DFT results

## ordered Sc0.125Al0.875N [Cm], silicon interstitial defect (Si_i), ordered phase of the alloy
DFT (r2SCAN) results
remark: the spin is unsure; a lower state may be missing; the guest may have taken a host atom's site; this charge state isn't settled
local moment on the Si atom (charge +3, in its PAW sphere): 0.00 μB